Task: estimate the PBEsol on r2SCAN geometries result for iridium impurity atoms dissolved in NiAl (space group No. 221) (rich limits set by the pure elements or spontaneous vacancies, ignoring other compounds) (remark: the same calculation in r2SCAN missed its lab check; this route is in doubt).
Answer: Q (V_Al mechanism, equilibrium, Ni-rich, from the most stable site) 3.22 eV and equilibrium Ea for Al-vacancy-assisted diffusion from the ground-state site, Al-rich 6.57 eV

Q: What does r²SCAN give for the B_Ga–Mn_Ga pair in wurtzite GaN (charge -1, C1 symmetry, local vibrational mode: the 6th highest of 7, in a phonon gap)?
A: The fractional contribution of the defect's boron atom to the kinetic energy of the mode is 0.25, the mode kinetic energy fraction on N at 1.71 Å from the defect's B is 0.15, the mode kinetic energy fraction on N at 1.69 Å from the defect's B is 0.15, the mode kinetic energy fraction on N at 1.66 Å from the defect's B is 0.12, the mode kinetic energy fraction on N at 1.58 Å from the defect's B is 0.12 and the vibration angle of the defect's B atom with respect to the c-axis is 34 degrees.

Task: estimate the HSE06-D3(BJ)//r2SCAN+rVV10 with a ωB97M-V cluster correction result for the reaction BCl3(g) → BCl2* + Cl* (dissociative adsorption) at the two atoms of one dimer (bare Ge and bare Ge) on otherwise Cl-passivated Ge(001)-2×1 surface (2.56 nm² cell) (remark: not checked against measurements).
Answer: reactant adsorption energy (negative if bound) -0.65 eV and reaction energy relative to the separated reactants -1.26 eV

Task: estimate the HSE06 on r2SCAN geometries result for a Zn atom (bonded to 4 O; 3.52 Å from the defect) at interstitial H (charge -1; as H on metal; nearest metals Zn at 1.6 Å, In at 1.9 Å, In at 3.1 Å, In at 3.3 Å and Zn at 3.5 Å) in amorphous In-Ga-Zn oxide (In:Ga:Zn = 2:1:3) (remark: such values missed their lab check; a learned potential made the glass; usually not the lowest form at this charge).
Answer: ⁶⁷Zn NQCC (C_Q) 21.3 MHz

Task: estimate the r²SCAN result for the Hᵢ–Hᵢ pair in hexagonal La₂O₃ (charge 0, C2h symmetry, atom: the other of the defect's two H, with 1 H and 3 La as neighbours).
Answer: highest single-atom vibrational wavenumber with all other atoms frozen 3016 cm-1, middle principal Einstein frequency of the atom with the rest of the lattice held fixed 673 cm-1 and single-atom vibrational frequency in the softest direction with all other atoms frozen 641 cm-1

Task: estimate the HSE06-D3(BJ)//r2SCAN+rVV10 result for the reaction O-H* + Hf(NEtMe)4 → O-Hf(NEtMe)3* + HNEtMe (first ligand exchange) on chlorinated α-Al₂O₃ (0001) surface with 5.1 terminal Cl and 5.1 bridging OH groups per square nanometre (1.37 nm² cell) (remark: r2SCAN+rVV10 missed its lab check on barriers; other bonds change too; the path ends above the lowest product, and the step's own rise may be far lower).
Answer: overall activation energy, largest rise from any state to a later one, with desorption included 2.55 eV

Task: estimate the HSE06 result for the F_O–Zr_Hf pair in monoclinic HfO₂ (space group No. 14) (charge 0, spin 1/2, on the O site with 3 Hf at a mean 2.08 Å, about C1 symmetry, nucleus: Hf with 7 O at 2.06 to 2.24 Å, 3.36 Å from the atom with the most spin).
Answer: Voronoi spin population of the atom 0.060 electrons, net p-electron spin within the atom's projector augmented-wave sphere 0.001 electrons and d-orbital spin population in the atom's PAW sphere 0.049 electrons

Task: estimate the ωB97X-D3(BJ) result for the gas-phase reaction Rh(cod)Cp + PH₃ → Rh(PH₂)(cod) + CpH (cod: 1,5-cyclooctadiene).
Answer: ΔS‡(298 K, 1 bar) relative to separated reactants on the singlet surface -160.3 J/(mol K) and change in zero-point energy on going from the free reactants to the singlet transition state -0.9 kJ mol⁻¹

Task: estimate the HSE06 result for the point defect Bi_Si in diamond cubic Si (charge 0, spin 1/2, about Td symmetry, nucleus: Si with 4 Si at 2.36 Å, 5.91 Å from the atom with the most spin, mean of 24 alike) (remark: the cell is far too small for this state; rough, as it's sensitive to the k-mesh; the isotropic part lacks core polarization).
Answer: ²⁹Si principal hyperfine coupling constant (smallest in magnitude) -6.53 MHz, middle principal silicon-29 HFC value by magnitude -6.79 MHz and silicon-29 hyperfine interaction along the principal axis of strongest coupling -7.06 MHz

Task: estimate the DD-PBE0 on HSE06 geometries result for Al on Ge's site next to N on O's site in rutile GeO2 (space group P42/mnm) (charge +1, spin 1/2, about C1 symmetry, nucleus: Ge with 5 O at 1.84 to 1.92 Å and 1 N at 1.94 Å, 1.94 Å from the atom with the most spin) (remark: this charge is never the stable one; the isotropic part lacks core polarization).
Answer: isotropic ⁷³Ge hyperfine constant 13.8 MHz and b(⁷³Ge) (hyperfine tensor with A∥ = a + 2b) 0.39 MHz

Q: What does LAK on r2SCAN geometries give for an O atom (bonded to 1 In and 2 Ga; 3.05 Å from the defect) at an O vacancy holding two H (charge +2; as one H on metal and a hydroxyl; the missing O was bonded to 1 In and 2 Ga; nearest metals Ga at 1.9 Å, In at 2.2 Å, Ga at 2.5 Å, Ga at 2.8 Å and Ga at 3.6 Å) in amorphous In-Ga-O with In:Ga = 1:2 (remark: such values missed their lab check; a learned potential made the glass)?
A: The electric quadrupole coupling constant C_Q of the O-17 nucleus is 4.58 MHz.

Q: What does RPBE//r2SCAN+rVV10 give for the reaction O-H* + Sn(tBu)(NMe2)3 → O-Sn(tBu)(NMe2)2* + HNMe2 (first ligand exchange) on hydroxylated bixbyite In2O3(111), with 3.4 bridging OH per nm² (1.78 nm² cell) (remark: r2SCAN+rVV10 missed its lab check on barriers; the path ends above the lowest product, and the step's own rise may be far lower)?
A: The overall activation energy, largest rise from any state to a later one, with desorption included is 1.34 eV.

Task: estimate the binary-encounter-Bethe (BEB) theory on G0W0 levels//ωB97X-D3(BJ) result for gaseous GeCl2(C2H4) (name: dichloro(ethylene)germanium) (remark: not checked against measurements).
Answer: electron ionization (EI) cross-section peak energy 66 eV

Task: estimate the PBEsol on r2SCAN geometries result for an extra Ti atom in organosilicate glass (SiCOH) with CH2 as a quarter of its bridges (charge +2, Fermi level at mid-gap, mean over cells' lowest sites) (remark: not checked against measurements; the glass is a bond-switching model).
Answer: heat of solution relative to bulk Ti 3.29 eV and E_sol vs. isolated Ti atom -2.53 eV

Task: estimate the G0W0@ωB97X-D3(BJ)//ωB97X-D3(BJ) result for gaseous Co(NH2)(iPr-amd) (name: amido(N,N'-diisopropylacetamidinato)cobalt) (remark: not checked against measurements).
Answer: vertical ionization energy from occupied level 13 (counted from the HOMO, degenerate levels as one) 12.0 eV, vertical ionization energy from occupied level 14 (counted from the HOMO, degenerate levels as one) 12.3 eV, vertical ionization energy from occupied level 15 (counted from the HOMO, degenerate levels as one) 12.3 eV, vertical ionization energy from occupied level 16 (counted from the HOMO, degenerate levels as one) 12.4 eV, vertical ionization energy from occupied level 17 (counted from the HOMO, degenerate levels as one) 12.4 eV and vertical ionization energy from occupied level 18 (counted from the HOMO, degenerate levels as one) 12.4 eV

Q: What does RPBE ΔSCF on r2SCAN+rVV10 geometries give for a surface Mo atom (bonded to 10 Mo, and to 2 C and O of the adsorbate; 0.1 Å above the adsorbate-free surface's top heavy atom) beside intact adsorbed 2,2,6,6-tetramethyl-3,5-heptanedione (enol) on pristine Mo(110) (coverage 0.65 per nm²) (remark: its lab check passed, but had no case like this)?
A: The Mo 3d5/2 binding energy (referenced to the Fermi level, calibrated to one measured line) is 227.75 eV and the Mo 3d5/2 BE shift from the substrate signal is -0.15 eV.